Formula, Case, Theory, Remark, Result
(0001)-oriented α-Al2O3 with its surface hydroxylated to 15.3 bridging OH per nm², "N atom (in a molecule with no bond to the surface; bonded to 2 C) of intact adsorbed 1,2,4-triazole, surface coverage 0.73 nm⁻²", r2SCAN ΔSCF on r2SCAN+rVV10 geometries, -, "core-level N 1s binding energy (from the vacuum level of the adsorbate-free surface, calibrated to one measured line) 403.64 eV"
(0001) face of beta-Si3N4 bearing 6.0 NH2 and 6.0 NH species per square nanometre, "N atom (in Cl2H3N2Si; bonded to H, N and Si) of the adsorbed product of the step N-SiCl3* + N2H4 → N-SiCl2(NHNH2)* + HCl (earlier: SiCl4 binds at N-H and loses Cl as HCl), surface coverage 0.67 nm⁻²", PBEsol ΔSCF on r2SCAN+rVV10 geometries, "its lab check passed, but had no case like this; the product may have lower forms", "core-level N 1s binding energy (from the vacuum level of the adsorbate-free surface, calibrated to one measured line) 404.03 eV; core-level N 1s binding-energy shift (relative to the substrate's own line) 3.48 eV"
TiN(001)/m-ZrO2(010)/TiN(001) stack with 5.5 extra O atoms per nm², N atom (bonded to 1 B at 1.44 Å and 5 Ti at 2.12 to 2.43 Å; bonded to the added B; in the electrode's outer plane) at interstitial B (1.2 Å outside the electrode's outer plane) in a stack, LAK ΔSCF on r2SCAN geometries, atoms' shifts narrowly missed their lab check; one small model of the interface; includes a wider rearrangement of the stack, "core-level N 1s binding energy (from the Fermi level, calibrated to one measured line) 397.06 eV; core-level N 1s binding-energy shift (relative to the mean line inside the electrode without the defect) -0.05 eV"
(101) face of alpha-cristobalite SiO2 carrying 4.9 hydroxyls per square nanometre as single silanols, "N atom (in C4H11N2Sb; bonded to 2 C and Sb) of the adsorbed product of the step O-Sb(NMe2)2* + H → O-Sb(NMe2)(NMeCH2)* + H2 (earlier: Sb(NMe2)3 binds at O-H and loses NMe2 as HNMe2), surface coverage 0.61 nm⁻²", PBEsol ΔSCF on r2SCAN+rVV10 geometries, "its lab check passed, but had no case like this; the product may have lower forms; less sure, as electrons probably drifted into a level that the hole pulls down", "core-level N 1s binding energy (from the vacuum level of the adsorbate-free surface, calibrated to one measured line) 404.90 eV"